Computed values

- low-density amorphous InGaZnO<sub>4</sub> (5.53 g/cm³), In atom (bonded to 5 O at 2.09 to 2.19 Å), defect-free, melt-quenched sample 3: r2SCAN meta-GGA (remark: such values missed their lab check, which had only other elements; a learned potential made the glass) quadrupole coupling C_Q of ¹¹⁵In -139 MHz, field-gradient asymmetry η 0.26